compound & space group & theory & remark & energy of mixing ΔE$_{mix}$ (reference states: RbInS$_2$ and RbInSe$_2$, both in space group R$\bar{3}$m) [meV per atom] \\
\hline
Rb$_2$In$_2$Se$_3$S & Pm, monoclinic & vdW-DF-cx & doubtful: it includes the strain energy of another functional's geometry & 6.480 \\
Rb2In2SeS3 & Pm & GGA-PBEsol & - & 6.752 \\
RbInSeS & P2/m, monoclinic & DFT-LDA & doubtful: it includes the strain energy of another functional's geometry & 13.44 \\